Computed values

compound & symmetry & case & functional & remark & ⁷⁵As nuclear quadrupole coupling constant [MHz] & spin-up minus spin-down electron count in the atom's Voronoi cell [electrons] \\
\hline
cubic GaAs & - & vacancy–gallium complex (V$_\text{As}$–Ga$_\text{As}$), charge 0, spin 1/2, about C1 symmetry, nucleus: As with 4 Ga at 2.45 to 2.50 Å, 4.12 Å from the atom with the most spin & DD-PBE0 on HSE06 geometries & - & 19.4 & 0.061 \\
4H-SiC & P63mc & As on Si's site next to Si on C's site, 4H polytype, charge 0, spin 1/2, on the hexagonal site of C and the quasi-cubic site of Si, about Cs symmetry, nucleus: As with 3 C at 1.97 to 1.98 Å and 1 Si at 2.21 Å, part of the defect and with the most spin & r2SCAN on HSE06 geometries & this charge is never the stable one & -153 & 0.156 \\